At the DFT-r2SCAN level, Fe1 I1 Na1 O6 [P312, No. 149] shows an energy above hull of 13 meV/atom.